Computed values

1. O vacancy near the interface of orthorhombic Hf$_{0.5}$Zr$_{0.5}$O$_{2}$(100) on amorphous SiO$_{2}$, interface 1, depth 0.6 Å into a-SiO$_{2}$, CN(Hf) = 1, CN(Si) = 1: HISS (remark: one site in one model; a metastable level in HSE06; the same calculation in HSE06 missed its lab check) transition level above valence band of orthorhombic Hf0.5Zr0.5O2 (+1/0) 3.52 eV
2. O vacancy near the interface of orthorhombic Hf$_{0.5}$Zr$_{0.5}$O$_{2}$(100) on amorphous Al$_{2}$O$_{3}$, layer: amorphous Al$_{2}$O$_{3}$, distance from interface 1: 0.0 Å, bonded atoms: 2 Al + 1 Hf + 1 Zr: r2SCAN meta-GGA (remark: one site in one model; one charge is only metastable; the glass itself may hold the carrier; the same calculation in HSE06 missed its lab check) transition level above valence band of orthorhombic Hf0.5Zr0.5O2 (0/-1) 4.50 eV